Formula & Symmetry & System & Theory & Result \\
\hline
orthorhombic WVC$_{2}$ & Pmm2 & point defect $\mathrm{B_{C}}$ (next to 4 V and 2 W), 12.5% B & r2SCAN & D(E) averaged from about 0.4 eV below to about 0.4 eV above E$_{F}$ 0.713 states/eV per atom \\
Sn6As3I2Cl & C2/m & neutral I-on-As antisite (site 2 of 2), 36-atom cell, from the pure elements & PET-OMAD-S (machine-learned potential) & formation energy E$_{f}$ 0.1 eV \\
tetragonal RuNiAl$_{2}$ (110) & P4/mmm & 10.5 Å film & PBE & work function 4.8 eV \\
PdCo5 & P-6m2 & Fe substituting for Co (site 3 of 3), 20% Fe & PBE & D(E) averaged from about 0.4 eV below to about 0.4 eV above E$_{F}$ 1.008 states/eV per atom; spin polarisation in the vicinity of the Fermi level -62.10 %; total spin magnetic moment of the cell 9.637 μ_B; highest spin moment of any atom 2.688 μ_B \\